DFT results

ordered ScGa$_{0.5}$Al$_{0.5}$O$_{3}$ (Cm) | r2SCAN+rVV10 | calculated minimum direct band gap 4.588 eV
CrTaC2 (P4/mmm) | PET-OMat-S (machine-learned potential) | elastic constant C$_{44}$ 122.5 GPa
Ba$_{2}$BiTaO$_{6}$ (barium bismuth tantalum oxide) (Pmm2) | PBE | length of lattice vector a 4.079 Å | lattice constant b 8.041 Å | c-axis length 5.573 Å | calculated density 6.910 g/cc | mean distance to the closest neighbouring atom 2.140 Å
Hf4ZrC5 (I4/mmm), -1.5% biaxial strain in the (001) plane | PET-OMat-S (machine-learned potential) | volume 12 Å³ per atom
ordered GeS$_{0.5}$Te$_{0.5}$ (P4/mmm) | PBE | volume 24 Å³ per atom
Ba2ZrTiO6 (Fm-3m) | PBEsol | electron effective mass m* 0.59 m_e
TaNbO$_{5}$ (tantalum niobium oxide) (P2/m), 20 GPa | HSE06@PBE | calculated minimum direct band gap 4.875 eV
Ga5AlP6 (P3m1), -1% biaxial strain in the (0001) plane | HSE06@PBE | calculated band gap 2.1 eV
TiPt4Te6Se4 (P3m1) | rev-vdW-DF2 (remark: doubtful) | c-axis length 26.89 Å
AuCu2 (I4/mmm) | WC | density of states within about 0.2 eV of the Fermi energy 0.302 states/eV per atom | mean Fermi velocity ⟨v$_{F}$⟩ 10.28 10⁵ m/s
spinel CdLu$_{2}$S$_{4}$ | PBEsol+D3(BJ) | hole effective mass (harmonic mean over directions) 0.405 m_e | isotropic shear modulus μ (Hill approximation) 20.62 GPa | Young's modulus E in the Hill approximation 56.81 GPa | elastic constant C$_{11}$ 91.37 GPa | elastic constant C$_{12}$ 70.51 GPa
Cd3Hg3Zn2Se8 (Cmm2), +1.6% biaxial strain in the (001) plane | PET-OMat-S (machine-learned potential) | elastic strain energy 2.067 meV per atom | average in-plane stress (tensile positive) 0.728 GPa